Calculated properties

| Compound | Functional | E_ads(O) from 1/2 to 1 ML [eV] | Energy to exchange the top two layers with adsorbed oxygen [eV per atom] |
|---|---|---|---|
| O on Tc(0001) under +5% strain | the mean of r2SCAN and BEEF-vdW | -2.97 | 0.00 |
| oxygen on Ta_ML/Nb(110) | the mean of r2SCAN and BEEF-vdW | -3.99 | -0.12 |